| formula | space group | method | result |
|---|---|---|---|
| monoclinic SnSb3Te6 | Cm | r²SCAN+rVV10 | tin 5s density of states at the Fermi energy per eV per tin atom 0.43; tin 5p density of states at the Fermi energy per eV per tin atom 0.078; antimony 5s density of states at the Fermi energy per eV per antimony atom 0.056; antimony 5p density of states at the Fermi energy per eV per antimony atom 0.077; tellurium 5s density of states at the Fermi energy per eV per tellurium atom 0.006; tellurium 5p density of states at the Fermi energy per eV per tellurium atom 0.35 |
| monoclinic Mg4Ag3Zn2 | C2/m | DFT-r2SCAN | stiffness coefficient c46 -24.1 GPa |
| MgAuZn11 | C2/m | DFT-r2SCAN | Mg-site V_zz -0.42 ×10²¹ V/m²; EFG asymmetry parameter η at the Mg site 0.58; magnitude of the Mg quadrupole coupling constant 2.03 MHz; highest Mg NQR frequency 0.575 MHz |
| MgPdAu2 | I-4m2 | DFT-r2SCAN | formation enthalpy -0.50 eV per atom |
| trigonal Ra3In2MoO9 | P-3m1 | DFT-r2SCAN | mean atomic volume 14.9 A^3/atom |
| tetragonal Fr2MnF5 | P4/mmm | r²SCAN+U | mean Bader basin volume V_Bader of Fr 39.2 Å^3; mean Bader basin volume V_Bader of Mn 7.6 Å^3; mean Bader basin volume V_Bader of F 15.5 Å^3 |
| tetragonal Ti6MoCu | I4/mmm | DFT-r2SCAN | bulk modulus 119 GPa |
| monoclinic Sr2LaOsO6 | P21/c | DFT-r2SCAN | distance between the nearest osmium and oxygen atoms 1.97 Å; distance between the nearest lanthanum and oxygen atoms 2.36 Å; distance between the nearest strontium and oxygen atoms 2.53 Å |